When the band of the skeletal bend at N bonded to two C and Hf (mixed with the skeletal bend at Hf bonded to three N and two O; bend of OH bonded to Hf and Si; the 3rd highest in wavenumber of 3 such; one mode per cell) at the reacting site after the step O-H* + Hf(NEt2)4 → O-Hf(NEt2)3* + HNEt2 on α-cristobalite SiO2(101) with 4.9 single silanols per nm² (1.6 nm² cell) is calculated with r2SCAN+rVV10 (remark: not checked against measurements; the product may have lower forms), the infrared intensity (per cell, field normal to the surface) is 0.5 km/mol.

We ran r2SCAN on r2SCAN+rVV10 geometries on a C atom (bonded to 3 H and Si; one of 2 alike) of intact adsorbed SiMe2(NMe2)2 on amorphous HfO2 surface with F at an areal density of 6.7 atoms/nm² (coverage 0.84 per nm²) (remark: one small patch, and a learned potential made the glass; the surface is metastable, as it has a lower form) and found that its Bader charge of C (ground state) is -0.74 e, its Bader charge of C (with the core hole, counting its charge) is -1.42 e, its adsorbate's gain of Bader electrons with the core hole (which overstates the charge transfer) is 0.08 and its range of the initial-state C 1s shifts over the like atoms (highest less lowest) is 0.06 eV.

When antipolar orthorhombic (Pbca) ZrO2 with N on 3.12% of the anion sites and compensating vacancies on 1.56% of the O sites (clamped to the polar phase's (001) plane at 0% biaxial strain, in its own lowest orientation, Zr32O61N2 cell) is calculated with LDA (remark: not checked against measurements), the shortest edge of the pseudocubic cell is 5.020 Å, the middle edge of the pseudocubic cell is 5.042 Å and the longest edge of the pseudocubic cell is 5.208 Å.

We ran r2SCAN on an O atom (neighbours In at 2.17 Å (which has 6 O), In at 2.17 Å (6 O), In at 2.24 Å (6 O), In at 2.30 Å (5 O); 2.86 Å from the defect) at an O vacancy with one H 2.1 Å away (charge -1; as H on metal; the missing O was bonded to 3 In; the metals nearest to the vacant site are In at 1.7 Å, In at 1.8 Å, In at 2.2 Å, In at 3.6 Å and In at 3.9 Å) in amorphous In-Zn oxide (In:Zn = 5:1) (remark: not checked against measurements; a learned potential made the glass; the structure isn't a minimum in HSE06; metals trap two of the electrons, and in HSE06 such forms are almost never as stable as charge +1; without the cell's charged background, about 0.2 eV higher per unit of positive charge; with the core hole its sign may differ) and found that its initial-state O 1s binding-energy shift (relative to its element's mean in the defect-free film) is -0.10 eV and its initial-state O 1s binding-energy shift (relative to the same atom without the defect) is 0.43 eV.